DFT results

crystal; space group; functional; DOS near E_F (about ±0.4 eV) [states/eV per atom]
TaMo3S4Se4; P3m1; rVV10+SOC; 0.221